HSE06 on r2SCAN geometries predicts that an O atom (bonded to 3 In at 2.06 to 2.11 Å) in a-InGaO (In:Ga = 2:1) (melt-quench model no. 4, without defects) (remark: such values missed their lab check; a learned potential made the glass) has a quadrupole coupling C_Q of ¹⁷O of 2.32 MHz.

r2SCAN+rVV10 gives (Ca, Sn)-codoped AlN in the rocksalt structure (25% and 25% of cation sites, respectively) (fully relaxed, single Al24Ca12Sn12N48 SQS) a mean Bader charge of Al of 2.49 e, a mean Bader charge of Sn of 2.10 e, a mean Bader charge of Ca of 1.43 e and a mean Bader charge of N of -2.13 e.

r2SCAN+rVV10 gives the etch step (*N)2(*NH)SiF + HF(g) → (*N)(*NH)SiF2 + *NH (HF breaking the Si-N back bond (to *N), with a neighbouring group of the surface as the proton's relay) on a-Si3N4 with 4.3 NH2/nm² and 4.3 NH/nm² (1.16 nm² slab cell, reaction at the Si with starting bonds of 1.61 Å to F and 1.70, 1.78 and 1.82 Å to N, of which the 1.82 Å one is cleaved) (remark: this method missed its lab check on barriers; its edge-sharing tetrahedra may be unusually reactive; one patch of a glass that a learned potential made; one site of one small amorphous model; the surface is metastable, as it has a lower form) an activation barrier (from an intermediate) of 1.06 eV, a transition-state energy (relative to the separated reactants) of 0.25 eV and a reverse barrier of 2.45 eV.

r2SCAN predicts that interstitial O near the interface of Al2O3 on cation-terminated In0.5Ga0.5As(001) (5.8 Å into the amorphous Al2O3 from interface 1, the upper cation-terminated (001) face of In0.5Ga0.5As against Al2O3, bonded to 2 Al + 1 O at charge 0, bonded to 3 Al at charge -2, Fermi level at the VBM of In0.5Ga0.5As, against O2 molecules) (remark: one site in one model; not checked against measurements) has a formation energy (charge 0) of 1.11 eV.

r2SCAN predicts that Li on Al's site in wurtzite AlN (P63mc) (net spin 2 μB at charge 0 and 1 μB at charge -1) (remark: the carrier changes its orbital on the way; such barriers missed their lab check, and real ones can be far lower) has a Marcus capture barrier (hole capture at charge -1) of 0.02 eV.

LAK ΔSCF on r2SCAN geometries predicts that an O atom (neighbours Ga at 1.88 Å (which has 4 O), Ga at 1.88 Å (4 O), Zn at 1.95 Å (4 O)) in a-GaZnO (Ga:Zn = 1:2) (melt-quench model no. 5, without defects) (remark: not checked against measurements; a learned potential made the glass) has a core-level O 1s binding-energy shift (relative to its element's mean in the defect-free film) of 0.17 eV.

r2SCAN ΔSCF on HSE06 geometries gives a C atom (bonded to 1 C at 1.58 Å and 3 Si at 1.91 to 1.93 Å; bonded to the added C; 2.1 Å into the 4H-SiC from the interface) at C on Si's site (charge 0; 0.9 Å into the 4H-SiC from the interface) in a stack of nitrided SiO2 layer on (11-20)-oriented 4H-SiC (remark: atoms' shifts narrowly missed their lab check; one small model of the interface) a core-level C 1s binding-energy shift (relative to the same atom without the defect) of 0.60 eV.

r2SCAN gives an extra Mo atom in amorphous Hf2Si2O5N2 (charge +2, mean over cells) (remark: a learned potential made the glass) a Bader charge of Mo (at the transition state of migration) of 1.35 e, a net spin moment (at the transition state of migration) of 3 μB, a distance from Mo to its nearest atom (at the transition state of migration) of 2.04 Å and a strain energy of the glass (at the transition state of migration) of 3.44 eV.

ωB97X-D3(BJ) predicts that the reaction of ZrCl4 with HBr to form ZrBrCl3 and HCl in the gas phase has a Zr-Br distance (new bond in the first product) of 2.46 Å, a Zr-Br Mayer bond order (new bond in the first product) of 1.12, a Hirshfeld charge on the Zr in the first product of 0.60 e, a H-Cl distance (new bond in the second product) of 1.28 Å and a H-Cl Mayer bond order (new bond in the second product) of 0.99.

r2SCAN-D4//ωB97X-D3(BJ) predicts that the reaction of MoO2Cl2 with CH3CH2OH to form MoO2(CH3CH2O)Cl and HCl in the gas phase (remark: the same calculation in ωB97M-V missed its lab check on activation energies) has an activation enthalpy at 298 K (from separated reactants, singlet path) of 9.6 kJ/mol.

PW6B95-D3(BJ)//ωB97X-D3(BJ) predicts that the gas-phase metathesis of Pt(CH3)2(CO)2 with SiH3N(CH3)2 to form Pt(N(CH3)2)(CH3)(CO)2 and SiH3CH3 (remark: not checked against measurements) has a reaction enthalpy at 298 K of 51.0 kJ/mol.

r2SCAN predicts that an O atom (bonded to 1 In and 2 Ga; to 2 In and 2 Ga without the defect; 2.60 Å from the defect) at an O vacancy holding two H (charge 0; as two H on metals; the missing O was bonded to 1 In, 1 Ga and 1 Zn; nearest metals Ga at 1.8 Å, Zn at 1.9 Å, In at 2.2 Å, Ga at 3.2 Å and Ga at 3.5 Å) in a-In–Ga–Zn–O with cation ratio In:Ga:Zn = 3:2:1 (remark: such values missed their lab check; a learned potential made the glass) has a quadrupole coupling C_Q of ¹⁷O of 4.32 MHz and a field-gradient asymmetry η of 0.60.

r2SCAN+rVV10 with HSE06 band edges predicts that interstitial Cr in γ-InSe (R3m) (remark: a lower state may be missing; a charge may not be stable; a further charge may be stable) has a highest stable charge of 2 e.

r2SCAN predicts that the complex formed by a substitutional gallium impurity at the silicon site and an interstitial hydrogen atom in 4H-SiC (lowest formation energy configuration for each q) (remark: the pair may not be bound; not checked against measurements) has a lowest principal value of the elastic dipole (positive if it expands the crystal) (charge -2, Fermi level at the valence band top) of 6.0 eV, a middle principal value of the elastic dipole (positive if it expands the crystal) (charge -2, Fermi level at the valence band top) of 6.7 eV and a highest principal value of the elastic dipole (positive if it expands the crystal) (charge -2, Fermi level at the valence band top) of 18.5 eV.

r2SCAN predicts that the Mn_Al + O_i defect complex in RuAl (Pm-3m, No. 221) (CsCl prototype, 108-site supercell, pair distance 1.95 Å, no common host neighbour, O coordinated by 1 Al) has a change in the relaxation volume on pairing of 0.8 Å³, a largest displacement of a host atom of 0.45 Å, a Bader charge of Mn of 0.76 e, a shortest Mn-Ru distance of 2.47 Å, a displacement of Mn off the lattice site of 0.26 Å and a Bader charge of O of -1.28 e.

ωB97M-V/C-PCM//B3LYP-D4 predicts that the wet-etch step in which HBr in water breaks the Al-N bond of the AlN cluster model Al(OH)2(H2O)-NH2 (route starting with metal binding of the new group, in 1 M pre-associated etchant with 3 extra explicit solvent waters) (remark: this method missed its lab check; the change with temperature is unreliable; the metal has fewer neighbors than in many solids, so may react far more easily than its film; the metal may hold too few waters; ωB97M-V's barriers on metals are below measured ones) has a log10 of the Eyring rate per bond in s⁻¹ (80 °C, 1 mol/L of preassociated etchant) of 4.8.